First-principles data

According to r2SCAN+rVV10, CsCu2VS4(001) [P222_1] has an ionization energy (IE) calculated with a semilocal XC functional of 2.64 eV and a semilocal EA of 1.47 eV.
According to r2SCAN+rVV10, the (001) surface of AgHfF7 [P21] (remark: a learned potential puts a cut that couldn't be used 0.06 J/m² lower) has an ionization energy (IE) calculated with a semilocal XC functional of 9.78 eV and a semilocal EA of 8.68 eV.
At the r2SCAN+rVV10 level, the (0001) face of Ti(SO4)(SeO3) [P-3] shows an ionization energy (IE) calculated with a semilocal XC functional of 5.99 eV and a semilocal EA of 3.17 eV.
According to r2SCAN+rVV10, the (0001) surface of Cd(OH)F [P-3m1] has an ionization energy (IE) calculated with a semilocal XC functional of 8.30 eV and a semilocal EA of 5.57 eV.
According to r2SCAN+rVV10, the (001) surface of RaBaCuScO3Te [P4/nmm] has an ionization energy (IE) calculated with a semilocal XC functional of 1.67 eV and a semilocal EA of 0.24 eV.
At the r2SCAN+rVV10 level, Li4Zn2GaSbS8(100) [C2] shows an ionization energy (IE) calculated with a semilocal XC functional of 6.76 eV and a semilocal EA of 5.04 eV.
At the r2SCAN+rVV10 level, cadmium hydroxide chloride(10-10) [P6_3mc] (against: Si) shows an ionization energy (IE) calculated with a semilocal XC functional of 7.74 eV and a semilocal EA of 4.65 eV.
At the r2SCAN+rVV10 level, barium triselenide(100) [P-42_1m] shows an ionization energy (IE) calculated with a semilocal XC functional of 5.63 eV and a semilocal EA of 4.31 eV.
At the r2SCAN+rVV10 level, Ba2LaAlO5(111) [Fmmm] (remark: the crystal distorts in a learned potential) shows an ionization energy (IE) calculated with a semilocal XC functional of 4.36 eV and a semilocal EA of 1.05 eV.
At the r2SCAN level, B-ditantalum pentoxide(100) (remark: about 0.6 eV less on a face of like energy) shows an ionization energy (IE) calculated with a semilocal XC functional of 8.10 eV and a semilocal EA of 4.43 eV. In the lab, Ta2O5 (phase not stated) shows an electron affinity of 3.3 eV.
According to r2SCAN+rVV10, Li2CdSiSe4(010) [Pmn2_1] (against: water) has an ionization energy (IE) calculated with a semilocal XC functional of 5.95 eV and a semilocal EA of 3.33 eV.
At the r2SCAN+rVV10 level, SiC3(102) [I-42d] (remark: a learned potential puts a cut that couldn't be used 0.67 J/m² lower) shows an ionization energy (IE) calculated with a semilocal XC functional of 5.96 eV and a semilocal EA of 4.32 eV.